{"formula": "Ba2Nb5O9", "sg": "P4/mmm", "xc": "r2SCAN", "crystal elongation from the Wulff construction": 1, "Wulff shape flatness": 1.19, "relative area of the most exposed facet family in the Wulff construction [%]": 40.1, "average surface energy of the equilibrium crystal shape [J/m^2]": 1.35, "E_form (5 nm NP) [eV per atom]": -2.665, "Wadell sphericity of the Wulff polyhedron": 0.88}
{"formula": "CaAl2O4", "sg": "P21", "xc": "r2SCAN", "static dielectric constant κ": 8.7}
{"formula": "Li13P4N10Br3", "sg": "Fm-3m", "xc": "HSE06", "magnetic moment per atom [μ_B/atom]": 0.00}
{"formula": "CaAgIn4", "sg": "Cmcm", "xc": "r2SCAN", "formation energy [eV per atom]": -0.31}
{"formula": "ScIr6Si4", "sg": "P-6m2", "xc": "r2SCAN", "average volume per atom [A^3/atom]": 14.4}
{"formula": "ZnIn2SnO6", "sg": "R3", "case": "substitutional nitrogen on the oxygen site (N_O)", "xc": "r2SCAN, against HSE06's band edges", "donor ionisation energy (EC − ED) [eV]": 1.50, "depth of the defect's deepest level from the nearer band edge [eV]": 1.47, "acceptor transition level of the dopant relative to the valence-band maximum [eV]": 2.20}
{"formula": "Zn2Sn2SbAs3 (201)", "sg": "C2", "xc": "r2SCAN+rVV10", "surface formation energy [J/m^2]": 0.77}
{"formula": "ordered GeTe0.2Se0.8", "sg": "C2/m", "xc": "G₀W₀@r2SCAN (with r2SCAN's spin-orbit coupling added)", "theoretical direct QP gap (G₀W₀+SOC) [eV]": 0.14, "smallest vertical gap minus band gap by single-shot GW including spin-orbit effects [eV]": 0.00}
{"formula": "Mg3ZnS4", "sg": "Pmn21", "case": "neutral S vacancy, S-rich", "xc": "r2SCAN", "defect formation energy [eV]": 4.38}
{"formula": "Li2ZnGe", "sg": "F-43m", "xc": "r2SCAN+rVV10", "compression modulus [GPa]": 58}
{"formula": "ZrNbP (101)", "sg": "Pnma", "xc": "r2SCAN", "surface formation energy [J/m^2]": 2.10}
{"formula": "CaGdMg2", "sg": "Fm-3m", "xc": "r2SCAN+rVV10", "compression modulus [GPa]": 34}